{"formula": "a free-standing (101) film of 6 cation layers cut from tetragonal (P42/nmc) ZrO2", "case": "indexed on a 3.6 × 3.6 × 5.2 Å cell, bare, doped with 1 Y for Zr and 1 interstitial H per 45 Å² cell, dopants in the second cation layer", "xc": "r²SCAN+rVV10", "remark": "not checked against measurements", "mean effective coordination number of Y": 7.9, "mean bond length of Y [Å]": 2.350, "mean Bader charge of Y [e]": 2.26, "shortest distance from Y to H [Å]": 2.74, "mean change in the bond vectors far from the dopants [Å]": 0.02}